| Formula | Symmetry | Method | Result |
|---|---|---|---|
| CaPo | Fm-3m | DFT-r2SCAN | shear modulus (Hill average) 22.97 GPa; Young's modulus (Hill average) 56.69 GPa; elastic constant C11 79.88 GPa; elastic constant C12 13.36 GPa; elastic constant C44 17.86 GPa; Poisson's ratio (Hill average) 0.234 |
| trigonal Ge3Si3N8 | P3, #143 | DFT-PBEsol | shear modulus (Hill average) 109.3 GPa; Young's modulus (Hill average) 277.7 GPa; elastic constant C11 348.1 GPa; elastic constant C12 130.6 GPa |
| monoclinic Hg2Au5Pd2 | C2/m, #12 | PET-OMAD-S (machine-learned potential) | shear modulus (Hill average) 25.00 GPa; Young's modulus (Hill average) 71.08 GPa; highest zone-centre vibration of the computed cell 157.1 cm⁻¹; Poisson's ratio (Hill average) 0.422; longitudinal speed of sound in a polycrystal 3.259 km/s; transverse speed of sound in a polycrystal 1.199 km/s |
| Ti8MnFe5Pd2 | I4/mmm | SevenNet-0 (machine-learned potential) | shear modulus (Hill average) 36.92 GPa; Young's modulus (Hill average) 103.5 GPa; highest zone-centre vibration of the computed cell 291.9 cm⁻¹; energy of mixing from Ti4Mn3Pd and Ti4Fe3Pd in the P4/mmm structure -14.91 meV/atom; Poisson's ratio (Hill average) 0.401; longitudinal speed of sound in a polycrystal 5.637 km/s |